Ni diffusion along the Σ3 (111)[1-10] symmetric tilt grain boundary in fcc Al by r2SCAN (remark: this method missed its lab check) => energy of the segregated solute minus that at its most stable site in bulk Al 0.01 eV